DFT results

## splitting of a free TaH$_2$F$_2$ molecule into neutral TaHF$_2$ and H fragments
ωB97M-V//ωB97X-D3(BJ) results
remark: not checked against measurements; a ground state's spin is unsure
energy required to break the bond at T = 0 K: 3.09 eV

## the gas-phase dissociation WOI2 → WI2 + O
PBE0-D3(BJ)//ωB97X-D3(BJ) results
remark: not checked against measurements
energy required to break the bond at T = 0 K: 7.46 eV